DFT results

We ran PW6B95-D3(BJ)//ωB97X-D3(BJ) on the product complex in the Ru(SiH₃)Cl(CO)₃ + SiH₃Cl silylation channel of the gas-phase RuCl₂(CO)₃ + Si₂H₆ reaction (singlet) (remark: not checked against measurements) and found that its enthalpy change from the free reactants at 298 K is -153.4 kJ mol⁻¹.
When substitutional P (on Ti) at the (131) twin interface in Strukturbericht C54 TiSi₂ (1.37 solute atoms per nm², with a the shortest axis and c the longest) is calculated with r²SCAN + Landauer transport (remark: this method missed its lab check on pure metals' clean boundaries; may not be converged), the segregation-induced change in GB specific resistance is -0.21 fΩ m², the areal resistance is 1.73 fΩ m², the average electron reflection coefficient is 52.0 % and the Landauer conductance per unit cross-sectional area is 0.2996 ×10¹⁵ S/m².
We ran rev-vdW-DF2//r²SCAN+rVV10 on an otherwise bare AlN(101̄0) slab with adsorbed ethanethiol (coverage 1.08 per nm², reacted: split into C2H5S (on Al) and H (on N), 1 S-H bond opened) (remark: not checked against measurements; other products may be lower) and found that its reactive chemisorption energy, gas-phase reference (negative = exothermic) is -2.91 eV.
When a Zn atom (bonded to 5 O at 1.88 to 2.48 Å) in amorphous In-Ga-Zn oxide (In:Ga:Zn = 1:2:1) (defect-free, quenched sample 1) is calculated with HSE06 on r²SCAN geometries (remark: such values missed their lab check; a learned potential made the glass), the ⁶⁷Zn quadrupole coupling C_Q (eQV_zz/h) is 32.1 MHz.